DFT results

BaCo₄O₆Sr (C2/m) was studied in MACE-MPA-0 (machine-learned potential) (remark: doubtful: the cell and its end members may not have kept one structure), where its E_mix (ref. SrCo₂O₃ and BaCo₂O₃, both Cmmm) equals 8.278 meV atom⁻¹.